Calculated properties

EAM (force field) run on ZrTiCu2 [P4mm], +1% biaxial strain parallel to (001), zero out-of-plane strain finished: elastic strain energy = 2.302 meV/atom, mean biaxial stress (tension positive) = 2.348 GPa
PET-OMat-S (machine-learned potential) run on SnCuO2, isolated sheet, uniaxial strain of +1.6% parallel to the shortest primitive vector finished: elastic strain energy = 1.316 meV/atom, 2D uniaxial stress σ (positive in tension) = 0.714 N/m